HISS gives interstitial O near the interface of HfO2/SiO2 on Si(001) (0.1 Å into the amorphous SiO2 from interface 2, the first interface of SiO2 with HfO2, bonded to 1 Hf + 1 O + 1 Si at charge 0, bonded to 1 Hf + 1 Si at charge -2) (remark: one site in one model; one charge is only metastable; the defect moves or rebonds away from this site; its depth differs with its charge; the same calculation in HSE06 missed its lab check) a 0/-2 trap level above the silicon valence band edge of -1.31 eV and a -1/-2 trap level above the silicon valence band edge of -2.30 eV.

HSE06 predicts that a near-interface Si vacancy in SiO2/Si(111) (0.7 Å into the Si from interface 2, at a site bonded to 1 O + 3 Si) (remark: one site in one model; not converged with the cell's size; this method missed its lab check) has a 0/-1 trap level above the silicon valence band edge of 0.88 eV, a trap level depth E_c − E_t for the 0/-1 transition, relative to E_c of silicon of 0.24 eV, a trap energy E_T − E_V for the 0/-1 transition, with respect to the a-SiO2 valence band of 4.53 eV and an E_c − E(0/-1), amorphous SiO2 of 2.94 eV.